{"formula": "TaWNi12Ga2", "sg": "I4/mmm", "xc": "DFT-r2SCAN", "density of states within about 0.4 eV of the Fermi level [states/eV per atom]": 0.533}
{"formula": "tetragonal CsRb2ReO4", "sg": "I-42m", "xc": "DFT-r2SCAN", "electron effective mass [m_e]": 1.03}
{"formula": "monoclinic MnCoPd2Ni2", "sg": "P2/m", "case": "uniaxial ε_[010] = +1.5%, ε_⊥ = 0", "xc": "HISS", "remark": "doubtful: it relaxed to a cell whose proportions differ from the given one's by over 8%", "density of states within about 0.2 eV of the Fermi level [states/eV per atom]": 0.222, "spin polarisation near the Fermi level [%]": -10.52, "largest spin moment on one atom [μB]": 4.304, "energy relative to the unstrained cell [meV/atom]": -38.12, "uniaxial stress, positive in tension [GPa]": 5.353}
{"formula": "tetragonal V7Ru", "sg": "I4/mmm", "xc": "DFT-HSE06", "density of states within about 0.2 eV of the Fermi level [states/eV per atom]": 0.798}
{"formula": "WMoPAs3", "sg": "Cm", "xc": "DFT-PBEsol", "density of states within about 0.2 eV of the Fermi level [states/eV per atom]": 0.310}
{"formula": "monoclinic In3GaAl2N6", "sg": "Cm", "xc": "PET-MAD-S 1.6 (machine-learned potential)", "volume [Å³/atom]": 13}
{"formula": "trigonal Cd2Hg2Se3Te", "sg": "P3m1", "xc": "DFT-r2SCAN", "volume [Å³/atom]": 31}
{"formula": "tetragonal Sr2HfNiO6", "sg": "P4/mmm", "case": "P4/mmm configuration, 33% heteroatomic pairs", "xc": "DFT-PBEsol", "remark": "doubtful", "magnetic moment [μB/atom]": 0.1}